{"compound": "Mo4SeS5Te2", "system": "nanosheet", "method": "LDA", "ΔE_mix vs. isostructural 2D Mo2S3Te and 2D Mo2Se3Te [meV per atom]": 2.864}
{"compound": "Mo2Se2STe", "system": "nanosheet", "method": "Stillinger-Weber (force field)", "ΔE_mix vs. isostructural 2D Mo2S3Te and 2D Mo2Se3Te [meV per atom]": 6.104}